Computed values

Calculations on Ca2AcNbN4 (Pmn21) with r²SCAN yield a conduction-band effective mass along c of 0.57 m_0, an a-axis electron effective mass of 0.61 m_0 and an electron effective mass along the b axis of 1.4 m_0.
With r2SCAN+rVV10, we obtain for Fr2NaTlCl6 (Fm-3m) a zz component of the Fr electric-field-gradient tensor in its principal axis system of 0.00 ×10²¹ V/m², a zz component of the Na electric-field-gradient tensor in its principal axis system of 0.00 ×10²¹ V/m², a zz component of the Tl electric-field-gradient tensor in its principal axis system of 0.00 ×10²¹ V/m², a zz component of the Cl electric-field-gradient tensor in its principal axis system of 13.6 ×10²¹ V/m², an EFG asymmetry parameter η at the Cl site of 0.00 and a size of the Cl NMR quadrupolar coupling CQ of 26.9 MHz.
Calculations on FeBr2 (C2/m, No. 12) with r2SCAN+U+rVV10 shifted to the HSE06 gap yield a refractive index n (λ → ∞) of 2.02, a high-frequency dielectric constant of 4.08, a real refractive index (589 nm) of 2.08, a long-wavelength birefringence of 0.092, a refractive-index anisotropy at 589 nm of 0.110 and a V-number of 22.
Calculations on HfZrMoPt (P4mm, No. 99) with r²SCAN yield a C11 of 269 GPa, a C12 of 151 GPa, a C13 of 115 GPa, a C33 of 287 GPa, a C44 of 48.7 GPa and a C66 of 55.2 GPa.
With r2SCAN+rVV10, we obtain for C15H10Br2ClHgN3O (P-1, No. 2) a first-neighbor distance r(Hg–Br) of 2.46 Å.
With r2SCAN+rVV10, we obtain for BaBi2F12 (P1, No. 1) a zz component of the Ba electric-field-gradient tensor in its principal axis system of 7.94 ×10²¹ V/m², an EFG asymmetry parameter η at the Ba site of 0.84, a size of the Ba NMR quadrupolar coupling CQ of 45.3 MHz and a position of the highest-frequency peak in the barium NQR spectrum of 25.2 MHz.
Calculations on Nb2Se3S (P-6m2) with r2SCAN+rVV10 yield an E_f of -1.05 eV per atom.
Calculations on SrGa2Sn (Pnma, No. 62) with r²SCAN yield a shortest Ga–Ga distance of 2.50 Å, a first-neighbor distance r(Ga–Sn) of 2.79 Å and a first-neighbor distance r(Sr–Ga) of 3.29 Å.
Calculations on RbOH·H2O (P2_1/c, No. 14) with HSE06 yield a calculated VBM–CBM gap of 6.05 eV.
Calculations on cubic Tb2O3 with r²SCAN yield a density of states effective mass for electrons of 0.50 m_0, a NC (300 K) of 9e+18 cm^-3, an energy separation to the next conduction band of 0.61 eV, a mh* of 4.6 m_0, a valence-band density-of-states effective mass of 13 m_0 and a NV (300 K) of 1.1e+21 cm^-3.
Calculations on PaNbO5 (P2221) with r2SCAN shifted to the HSE06 gap yield a real part of the refractive index for E ∥ a at 589 nm of 2.26, a RI at 589 nm (along b) of 2.16 and an index of refraction for c-polarized light (589 nm) of 2.15.
Calculations on CdZr2TeO8 (Cmmm, No. 65) with r2SCAN shifted to the HSE06 gap yield a direct absorption onset at α = 1 μm⁻¹ of 4.66 eV, a calculated E_onset − Eg of 0.86 eV, a direct absorption onset at α = 10 μm⁻¹ of 5.07 eV, a direct absorption coefficient at 589 nm of 0.00 per μm and a photovoltaic efficiency limit of a 0.5 μm film from direct optical transitions of 0.0 %.
Calculations on CoTe (P6_3/mmc, No. 194) with r²SCAN yield a Bader volume averaged over Co sites of 12.2 Å3 and a Bader volume averaged over Te sites of 25.1 Å3.
Calculations on CrSbO4 (P21/c) with r2SCAN+U yield an energy above hull (E_hull) of 0.0 meV/atom, a mass per unit volume of 6.06 g/cm^3 and a formation energy with SOC of -1.985 eV per atom.
With r²SCAN, we obtain for CuZn5Ga (C2/c) a small-sphere absorption in water over the 400–700 nm range of 7.0 μm²/μm³ and a small-sphere absorption in water over the 700–1350 nm range of 2.7 μm²/μm³.
Calculations on TiNiSi-type MnNiGe with r²SCAN yield a shear modulus μ of 52.7 GPa, an E-modulus of 138 GPa, a ν of 0.31, a mass per unit volume of 7.83 g/cm^3, a bulk modulus of elasticity of 117 GPa and a Ranganathan–Ostoja-Starzewski anisotropy index of 0.52.